DFT results

When a bilayer of α-In2Se3-type Ga2S3 (fourfold side down) on α-In2Se3-type Ga2S3 (fourfold side up) sliding from AcBbA BaAcB to AcBbA CbBaC stacking (sites lettered from the bottom, anions in capitals) is calculated with rev-vdW-DF2 (remark: not checked against measurements), the peak interlayer shear stress (out of AcBbA CbBaC stacking) is 327 MPa.
We ran LDA on a bilayer of GaSe-type GaInSe2 (Se-In-Ga-Se from the bottom) on SnSe2 sliding from AbC AbbA to AbC BccB stacking (registry given bottom first, anions in caps, strained to a shared lattice constant a) (remark: not checked against measurements) and found that its peak interlayer shear stress (out of AbC AbbA stacking) is 430 MPa.
When a bilayer of α-In2Se3-type In2S3 (fourfold side down) sliding from AbBcA BaAcB to AbBcA CbBaC stacking (sites labeled bottom to top, uppercase for anions and lowercase for cations) is calculated with rev-vdW-DF2 (remark: not checked against measurements; rough, as the gap is nearly or fully closed; a layer's own planes slip at some shifts, so it may keep its form only by symmetry), the peak interlayer shear stress (out of AbBcA BaAcB stacking) is 344 MPa.
When a bilayer of GaSe-type Ga2SSe (Se-Ga-Ga-S from the bottom) on SnS2 sliding from AbC AccA to AbC BaaB stacking (registry given bottom first, anions in caps, strained to a shared lattice constant a) is calculated with r²SCAN+rVV10 (remark: not checked against measurements; the shear stress is rough), the peak interlayer shear stress (out of AbC AccA stacking) is 314 MPa.
When a parallel bilayer of CdI2-type ZnBr2 on SnSe2 sliding from AbC AbC to AbC BcA stacking (registry given bottom first, anions in caps, strained to a shared lattice constant a) is calculated with r²SCAN+rVV10 (remark: not checked against measurements; rough, as the fitted sliding curve is poor; the shear stress is rough), the peak interlayer shear stress (out of AbC AbC stacking) is 257 MPa.
We ran LDA on a bilayer of HfSSe (S-Hf-Se from the bottom) on HfS2 sliding from AbC AbC to AbC BcA stacking (sites lettered from the bottom, anions in capitals, strained to a common lattice) (remark: not checked against measurements) and found that its peak interlayer shear stress (out of AbC AbC stacking) is 565 MPa.
We ran LDA on the HfSSe-on-ZrS2 bilayer, with the HfSSe layer ordered S-Hf-Se upward, going from AbC AbC to AbC BcA stacking by sliding (registry given bottom first, anions in caps, strained to a shared lattice constant a) (remark: not checked against measurements) and found that its peak interlayer shear stress (out of AbC AbC stacking) is 566 MPa.
When a bilayer of GaSe-type Ga2SeTe (Se-Ga-Ga-Te from the bottom) on SnSe2 sliding from AbC AbbA to AbC BccB stacking (registry given bottom first, anions in caps, strained to a shared lattice constant a) is calculated with r²SCAN+rVV10 (remark: not checked against measurements; the shear stress is rough), the peak interlayer shear stress (out of AbC AbbA stacking) is 344 MPa.
When a parallel bilayer of MgCl2 on ZrS2 sliding from AbC AbC to AbC BcA stacking (sites lettered from the bottom, anions in capitals, strained to a common lattice) is calculated with LDA (remark: not checked against measurements), the peak interlayer shear stress (out of AbC AbC stacking) is 329 MPa.